Simulation summary

Task: estimate the r2SCAN result for CoKIO6 (P312, trigonal).
Answer: formation energy -0.92 eV/atom

Q: What does r2SCAN give for V8MoCr2 (C2/m)?
A: The formation energy is -0.01 eV/atom.

Task: estimate the r2SCAN+rVV10 result for Na2HgSiS4 (I-4).
Answer: formation energy -0.92 eV/atom

Task: estimate the r2SCAN+rVV10 result for Bi5Ga2Sr4 (P2/m, monoclinic).
Answer: formation energy -0.70 eV/atom